Q: What does HISS give for H_i in amorphous InGaZnO<sub>4</sub> with a low mass density of 5.24 g/cm³ (N = 168 atoms, sample 1) (remark: a learned potential made the glass; the activation energy is too high, to judge by measurements)?
A: The percolation threshold energy for long-range hopping above the most stable site, charge state +1 is 1.27 eV.